DFT results

Calculations on monoclinic La2Y2Ru (C2/m, #12) with r2SCAN yield a mean Bader atomic volume of lanthanum of 32.3 Å3, a mean Bader atomic volume of yttrium of 30.2 Å3 and a mean Bader atomic volume of ruthenium of 35.9 Å3.
With r2SCAN, we obtain for monoclinic Ag4Al3 (Cm, #8) a mean Bader atomic volume of silver of 19.1 Å3 and a mean Bader atomic volume of aluminum of 13.0 Å3.
Calculations on LiSrGe2 (Pnma) with r2SCAN yield a mean Bader atomic volume of lithium of 3.9 Å3, a mean Bader atomic volume of strontium of 20.5 Å3 and a mean Bader atomic volume of germanium of 34.1 Å3.
Calculations on MgTaPd14 (P4/mmm) with r2SCAN yield a mean Bader atomic volume of magnesium of 5.3 Å3, a mean Bader atomic volume of tantalum of 12.6 Å3 and a mean Bader atomic volume of palladium of 15.9 Å3.
Calculations on rhombohedral FrAmCl6 (R-3m, #166) with r²SCAN+rVV10 yield a mean Bader atomic volume of francium of 40.2 Å3, a mean Bader atomic volume of americium of 16.6 Å3 and a mean Bader atomic volume of chlorine of 33.2 Å3.
With r²SCAN+U, we obtain for monoclinic ZnV3O(PO4)3 (P21/m, #11) a mean Bader atomic volume of zinc of 10.7 Å3, a mean Bader atomic volume of vanadium of 8.5 Å3, a mean Bader atomic volume of phosphorus of 2.8 Å3 and a mean Bader atomic volume of oxygen of 14.5 Å3.
With r2SCAN, we obtain for LiZnP (F-43m) a mean Bader atomic volume of lithium of 3.3 Å3, a mean Bader atomic volume of zinc of 15.2 Å3 and a mean Bader atomic volume of phosphorus of 27.9 Å3.
With r2SCAN, we obtain for orthorhombic LaCuGa4 (Cmcm, #63) a mean Bader atomic volume of lanthanum of 21.9 Å3, a mean Bader atomic volume of copper of 15.1 Å3 and a mean Bader atomic volume of gallium of 19.0 Å3.
Calculations on tetragonal Pt2RhSn (P4/mmm, #123) with r2SCAN yield a mean Bader atomic volume of platinum of 17.3 Å3, a mean Bader atomic volume of rhodium of 15.1 Å3 and a mean Bader atomic volume of tin of 13.6 Å3.
With r2SCAN, we obtain for rhombohedral Ga2Sn3 (R-3c, #167) a mean Bader atomic volume of gallium of 20.9 Å3 and a mean Bader atomic volume of tin of 27.3 Å3.
Calculations on tetragonal Ti2Bi (I4/mmm, #139) with r2SCAN yield a mean Bader atomic volume of titanium of 14.7 Å3 and a mean Bader atomic volume of bismuth of 35.3 Å3.
With r2SCAN, we obtain for orthorhombic NiRh2B (Pnma, #62) a mean Bader atomic volume of nickel of 9.9 Å3, a mean Bader atomic volume of rhodium of 14.4 Å3 and a mean Bader atomic volume of boron of 6.8 Å3.
Calculations on tetragonal Mg4FeRh5 (P4/mmm, #123) with r2SCAN yield a mean Bader atomic volume of magnesium of 5.1 Å3, a mean Bader atomic volume of iron of 10.6 Å3 and a mean Bader atomic volume of rhodium of 22.7 Å3.
With r2SCAN, we obtain for orthorhombic YPd2Bi (Pmmn, #59) a mean Bader atomic volume of yttrium of 14.8 Å3, a mean Bader atomic volume of palladium of 20.9 Å3 and a mean Bader atomic volume of bismuth of 25.2 Å3.
Calculations on monoclinic CaV5O7 (P21/m, #11) with r²SCAN+U yield a mean Bader atomic volume of calcium of 10.7 Å3, a mean Bader atomic volume of vanadium of 8.8 Å3 and a mean Bader atomic volume of oxygen of 11.5 Å3.
With r²SCAN+rVV10, we obtain for triclinic C13H10BrN3O (P-1, #2) a mean Bader atomic volume of carbon of 9.5 Å3, a mean Bader atomic volume of hydrogen of 6.2 Å3, a mean Bader atomic volume of oxygen of 18.3 Å3, a mean Bader atomic volume of nitrogen of 14.0 Å3 and a mean Bader atomic volume of bromine of 35.1 Å3.
With r2SCAN, we obtain for tetragonal SrCu2As2 (P4/nmm, #129) a mean Bader atomic volume of strontium of 17.9 Å3, a mean Bader atomic volume of copper of 14.4 Å3 and a mean Bader atomic volume of arsenic of 23.1 Å3.
With r2SCAN, we obtain for G-phase Hf6Ni16Si7 a mean Bader atomic volume of hafnium of 13.6 Å3, a mean Bader atomic volume of nickel of 12.4 Å3 and a mean Bader atomic volume of silicon of 12.0 Å3.
Calculations on rhombohedral La3Pd7B2 (R-3m, #166) with r2SCAN yield a mean Bader atomic volume of lanthanum of 21.0 Å3, a mean Bader atomic volume of palladium of 18.5 Å3 and a mean Bader atomic volume of boron of 7.7 Å3.
Calculations on rhombohedral InZrTe2 (R3m, #160) with r²SCAN+rVV10 yield a mean Bader atomic volume of indium of 29.1 Å3, a mean Bader atomic volume of zirconium of 15.7 Å3 and a mean Bader atomic volume of tellurium of 35.9 Å3.
With r2SCAN, we obtain for Ra2ZnF6 (I4/mmm) a mean Bader atomic volume of radium of 26.3 Å3, a mean Bader atomic volume of zinc of 8.5 Å3 and a mean Bader atomic volume of fluorine of 13.8 Å3.
With r²SCAN+rVV10, we obtain for Y6Sb5Se (C2/m) a mean Bader atomic volume of yttrium of 16.7 Å3, a mean Bader atomic volume of antimony of 41.6 Å3 and a mean Bader atomic volume of selenium of 34.8 Å3.
With r2SCAN, we obtain for tetragonal Ba5AuIn4 (P4/mmm, #123) a mean Bader atomic volume of barium of 30.6 Å3, a mean Bader atomic volume of gold of 39.9 Å3 and a mean Bader atomic volume of indium of 44.8 Å3.
Calculations on rhombohedral Sc3Ni8Rh (R3m, #160) with r2SCAN yield a mean Bader atomic volume of scandium of 10.3 Å3, a mean Bader atomic volume of nickel of 13.4 Å3 and a mean Bader atomic volume of rhodium of 18.0 Å3.
Calculations on orthorhombic GdPu2H8 (Immm, #71) with r2SCAN yield a mean Bader atomic volume of gadolinium of 16.3 Å3, a mean Bader atomic volume of plutonium of 19.3 Å3 and a mean Bader atomic volume of hydrogen of 7.1 Å3.
With r2SCAN, we obtain for ScAg6Si2 (P4/mmm) a mean Bader atomic volume of scandium of 12.6 Å3, a mean Bader atomic volume of silver of 17.8 Å3 and a mean Bader atomic volume of silicon of 18.6 Å3.
With r2SCAN, we obtain for orthorhombic NbRh4Ga3 (Pmma, #51) a mean Bader atomic volume of niobium of 12.3 Å3, a mean Bader atomic volume of rhodium of 16.7 Å3 and a mean Bader atomic volume of gallium of 11.7 Å3.
Calculations on orthorhombic LiNO3·3H2O (Cmcm, #63) with r²SCAN+rVV10 yield a mean Bader atomic volume of lithium of 2.9 Å3, a mean Bader atomic volume of nitrogen of 5.9 Å3, a mean Bader atomic volume of hydrogen of 1.9 Å3 and a mean Bader atomic volume of oxygen of 16.8 Å3.
With r2SCAN, we obtain for MgRhAg (P3m1) a mean Bader atomic volume of magnesium of 5.4 Å3, a mean Bader atomic volume of rhodium of 22.9 Å3 and a mean Bader atomic volume of silver of 18.8 Å3.
Calculations on La2MgAu3Zn4 (P-4m2) with r2SCAN yield a mean Bader atomic volume of lanthanum of 22.9 Å3, a mean Bader atomic volume of magnesium of 7.2 Å3, a mean Bader atomic volume of gold of 27.8 Å3 and a mean Bader atomic volume of zinc of 18.2 Å3.
Calculations on monoclinic Na4BeCl6 (Cc, #9) with r²SCAN+rVV10 yield a mean Bader atomic volume of sodium of 9.9 Å3, a mean Bader atomic volume of beryllium of 1.8 Å3 and a mean Bader atomic volume of chlorine of 37.7 Å3.
Calculations on tetragonal La2Pt6GeB (I4mm, #107) with r2SCAN yield a mean Bader atomic volume of lanthanum of 19.3 Å3, a mean Bader atomic volume of platinum of 20.6 Å3, a mean Bader atomic volume of germanium of 12.6 Å3 and a mean Bader atomic volume of boron of 7.5 Å3.